DFT (r2SCAN) gives an O vacancy holding one H in amorphous In-Mg oxide (In:Mg = 5:1) (charge +1, with H bonded to In at 1.90 Å, In at 2.43 Å, and 2.61 Å from the nearest O) (remark: a learned potential made the glass; this method's wavenumbers just missed their lab check) a highest hydrogen mode frequency, harmonic of 1258 cm⁻¹ and a QB(H) of -0.51 e. DFT (r2SCAN) predicts that interstitial H in amorphous In-Al-Zn oxide (In:Al:Zn = 3:1:2) (charge -1, with H bonded to Zn at 1.67 Å, Zn at 1.67 Å, and 2.49 Å from the nearest O) (remark: a learned potential made the glass; this method's wavenumbers just missed their lab check) has a highest hydrogen mode frequency, harmonic of 1387 cm⁻¹ and a QB(H) of -0.41 e. DFT (r2SCAN) predicts that an O vacancy holding one H in amorphous Sn-Zn oxide (Sn:Zn = 1:1) (charge -1, with H bonded to Zn at 1.59 Å, Zn at 1.71 Å, and 2.45 Å from the nearest O) (remark: a learned potential made the glass; this method's wavenumbers just missed their lab check) has a highest hydrogen mode frequency, harmonic of 1709 cm⁻¹ and a QB(H) of -0.40 e.